Calculated properties

Q: What does r²SCAN give for orthorhombic Sc5MgAu6 (Immm, no. 71) (remark: metallic, and in good metals electrons carry most of the heat)?
A: The Pugh's ratio B/G is 2.75, the longitudinal sound velocity is 3.92 km/s, the shear sound velocity is 1.94 km/s, the mean sound velocity vm is 2.18 km/s, the ΘD is 242 K and the minimum lattice thermal conductivity is 0.61 W/m-K.